Simulation summary

- rhombohedral Ac₂OH₄ (space group R3̄m): GGA-PBEsol static dielectric constant 22.8
- trigonal Ca₂SbI (space group P3m1), at the lattice parameters of Ca₂BiI: GGA-PBEsol static dielectric constant 10.1
- tetragonal CaC₂ (space group I4/mmm), +4.5% biaxial (001) strain at constant perpendicular cell length: GGA-PBEsol static dielectric constant 13.6
- AgIn4I5 (space group R-3m): GGA-PBEsol (remark: doubtful) static dielectric constant 26.8
- cubic Na₃CaYTe₄ (space group P4̄3m): GGA-PBEsol static dielectric constant 8.1
- triclinic AlPTe₂Se₂ (space group P1): GGA-PBEsol (remark: doubtful) static dielectric constant 16.9
- orthorhombic Na₂UO₄ (space group Pbam), [010], [100] shear strain component = +1.5%: GGA-PBEsol static dielectric constant 10.8
- orthorhombic CsNaTa₂O₆ (space group Amm2): GGA-PBEsol static dielectric constant 256.2
- NaBaZnSb (space group F-43m): GGA-PBEsol (remark: doubtful) static dielectric constant 39.9
- Ba3SnS4 (space group Pmm2): GGA-PBEsol (remark: doubtful) static dielectric constant 32.4
- rhombohedral GaAlO₃ (space group R3m): GGA-PBEsol static dielectric constant 13.2
- SrCu2Se2 (space group C2/c): GGA-PBEsol (remark: doubtful) static dielectric constant 13.9
- rock-salt BaS: GGA-PBEsol static dielectric constant 14.5 [observed: static permittivity = 11.3]
- rhombohedral Ba₂BiCl (space group R3̄m): GGA-PBEsol (remark: doubtful) static dielectric constant 21.3
- CaTiCl6 (space group R-3m): GGA-PBEsol static dielectric constant 4.9
- monoclinic MgGeN₂ (space group Cm): GGA-PBEsol static dielectric constant 9.6
- zinc-blende AlAs (space group F-43m), -3% biaxial strain in the (001) plane: GGA-PBEsol static dielectric constant 11.4 [observed: unstrained AlAs (zincblende, F-43m): static permittivity = 10.1 (300 K)]
- Ge3Si3N8 (space group R3), +0.75% biaxial strain in the (0001) plane: GGA-PBEsol static dielectric constant 10.6
- trigonal NaCdInCl₆ (space group P312): GGA-PBEsol static dielectric constant 7.9
- tetragonal CsLiHgTe₂ (space group I4̄m2): GGA-PBEsol (remark: doubtful) static dielectric constant 14.1
- Sr2MgS3 (space group P-3m1): GGA-PBEsol static dielectric constant 13.3
- tetragonal CsAlF₄ (space group P4/mmm): GGA-PBEsol static dielectric constant 7.0
- cubic MgZn₃Se₄ (space group P4̄3m): GGA-PBEsol static dielectric constant 9.5
- hexagonal YAuO₂ (space group P6₃/mmc), -3% [112̄0] uniaxial strain: GGA-PBEsol static dielectric constant 11.7
- tetragonal Cd₄SSe₂Te (space group I4̄2m): GGA-PBEsol (remark: doubtful) static dielectric constant 11.7
- monoclinic Li₂HgSiS₃Se (space group Cm): GGA-PBEsol static dielectric constant 10.6
- orthorhombic In₂Al₃PAs₄ (space group Imm2), +3% biaxial (001) strain at constant perpendicular cell length: GGA-PBEsol (remark: doubtful) static dielectric constant 14.9
- rhombohedral Na₂CrO₄ (space group R3̄), (0001) in-plane biaxial strain of +0.5%: r2SCAN meta-GGA static dielectric constant 6.1
- HfZr2TiO8 (space group C222): GGA-PBEsol static dielectric constant 21.5
- α-Y₂Si₂O₇, +1% [001] uniaxial strain: GGA-PBEsol static dielectric constant 13.9
- monoclinic Ga₂PAs (space group Cm): r2SCAN meta-GGA static dielectric constant 12.4
- ScInAl2O6 (space group P-3m1): GGA-PBEsol static dielectric constant 13.3